Within DSH, HfZr2TiO8 (space group C222) is found to have a theoretical minimum direct band gap of 5.867 eV.
Within DFT (PBEsol), BaNi2Si (space group No. 194) is found to have a volume of 19 A^3/atom.
Hf2ReS3Se3 (space group No. 8) (+0.5% equibiaxial strain in (001)) was studied in r²SCAN+D3(BJ)-ATM, where its density of states within about 0.2 eV of the Fermi energy equals 0.167 states/eV per atom.
Within DFT (PBEsol), BaCdTiSe4 (space group No. 11) (+1% equibiaxial strain in (100)) is found to have a volume of 28 A^3/atom.
HfCuPb (space group No. 194) was studied in hybrid DFT (HSE06), where its theoretical band-gap energy equals 0.0 eV.
Within PET-OMat-S (machine-learned potential), NbAg3 (space group No. 129) (uniaxial strain ε = -0.5% along [001]) is found to have a volume of 18 A^3/atom.
Within SevenNet-0 (machine-learned potential), YbNi2As2 (space group I4/mmm) (-1% biaxial strain in the (100) plane) is found to have an E_strained − E_unstrained of 1.402 meV/atom and a mean in-plane stress σ∥ (positive = tensile) of -1.412 GPa.
ordered WS0.5Se0.5Te (space group No. 156) was studied in GW (G0W0@r²SCAN), where its theoretical band-gap energy equals 0.7 eV.